Calculated properties

Compound & System & Functional & Remark & ¹⁰⁵Pd isotropic hyperfine parameter a [MHz] & ¹⁰⁵Pd axial hyperfine constant b (with A∥ = a + 2b) [MHz] \\
\hline
rutile (TiO2) & substitutional Pd impurity at the Ti site (PdTi), charge -2, spin 1, about D2h symmetry, nucleus: Pd with 6 O at 2.10 to 2.16 Å, part of the defect and with the most spin & DD-PBE0 on HSE06 geometries & transition-metal guests' couplings missed their lab check; the orbital term is left out, and may be large & 76.2 & 3.44 \\